DFT results

[r2SCAN] Zn₃CoSc₂ [#166]: width of the hyperbolic region = 0.00 eV, ⟨ε2^inter⟩ (800–2500 nm) = 31
[r2SCAN] Rh₂TaSc [#123]: imaginary part of the dielectric constant due to interband transitions at 3 eV = 12, imaginary part of the dielectric constant due to interband transitions at 5 eV = 13
[r2SCAN] RuSc₂GeSi [#12] (remark: metallic, and in good metals electrons carry most of the heat): bulk-to-shear modulus ratio = 1.73, longitudinal sound velocity = 6.30 km s⁻¹, shear wave velocity = 3.60 km s⁻¹, mean sound velocity vm = 4.00 km s⁻¹, Debye temperature θD = 459 K, lower limit of lattice thermal conductivity = 1.1 W/mK
[r2SCAN] Pt₃Pd₄Ni [#139]: magnetic moment per atom = 0.34 μB per atom
[r2SCAN+U+rVV10 shifted to the HSE06 gap] MnNaRbCl₄ [#11]: refractive index n (λ → ∞) = 1.63, ε_inf = 2.65, refractive index at 589 nm = 1.65, long-wavelength Δn = 0.021, optical anisotropy Δn (589 nm) = 0.022, Vd = 43
[r2SCAN] Ta11Nb [Cmmm]: N_5d(EF) of Ta in states/(eV·Ta atom) = 1.06, N_4d(EF) of Nb in states/(eV·Nb atom) = 1.00
[r2SCAN] Mo₅Cu₄O₁₇ [#2]: hole effective mass mh* at 33° from the (100) normal = 4.5 m₀, effective mass of holes at 33° to the b-axis = 5.9 m₀, effective mass of holes at 15° to the ab-plane normal = 28 m₀
[r2SCAN+rVV10] Sn₂LaTe₄ [#63]: 450 nm reflectance = 48 %, 550 nm reflectance = 49 %, 633 nm reflectance = 49 %, 650 nm reflectance = 48 %
[r2SCAN] GaIr₄La₂As₃ [#115]: formation energy = -0.88 eV atom⁻¹
[r2SCAN] ScYNa₂S₄ [#10]: valence-band separation Ev1 − Ev2 = 0.00 eV
[r2SCAN+rVV10] Ba₄N₂ClF [#166]: m* of holes parallel to the (001) plane = 2.8 m₀, hole effective mass along the c axis = 17 m₀
[r2SCAN] Ni₂Sb₃As [#6]: unscreened intraband plasma energy = 4.56 eV, lowest principal unscreened plasma frequency = 3.98 eV, energy of the lowest-lying plasmon = 17.71 eV, solar absorptance at zero transmittance = 40 %, luminous transmittance T_lum for a 10 nm thin film = 13 %, width of the hyperbolic region = 0.00 eV
[r2SCAN] YTlSi₂O₆ [#15]: formation energy = -2.92 eV atom⁻¹
[r2SCAN+rVV10 shifted to the HSE06 gap] (CH6N3)(BF4) [R3m]: index of refraction at 589 nm for light polarized perpendicular to the c-axis = 1.53, refractive index for 589 nm light polarised parallel to the c-axis = 1.39
[r2SCAN+rVV10] Bi₄Sr₅Ba [#12]: imaginary part of the dielectric constant due to interband transitions at 3 eV = 12, imaginary part of the dielectric constant due to interband transitions at 5 eV = 7.1
[r2SCAN] Sn₃Ca₅O [#140]: avg. Bader charge (Ca) = 1.39 e, avg. Bader charge (Sn) = -1.81 e, avg. Bader charge (O) = -1.52 e